- MgGeO3 [P21/m], at 3 GPa: HSE06+D3 lattice parameter a 5.507 Å, length of lattice vector b 2.954 Å, c 7.151 Å, ρ_calc 4.193 g/cc, average distance from each atom to its closest neighbor 1.777 Å, shortest center-to-vertex distance in the O coordination polyhedron 1.709 Å [experiment: MgGeO3 (ilmenite, R-3) at ambient pressure: density = 4.97 g/cm³]
- Ag₃BiSe₄ [Pc, no. 7]: WC (remark: doubtful: it includes the strain energy of another functional's geometry) E − E(I-42m ordering) 17.27 meV per atom
- MgZn6S6Se [R3m]: DFT-r2SCAN formation enthalpy -1.0 eV/atom
- AuZnI3 [C2/m]: r²SCAN+rVV10 (remark: doubtful: the cell's symmetry or starting geometry may have kept it from a lower structure) mean bond length between the Au site and its 3 nearest neighbours 2.715 Å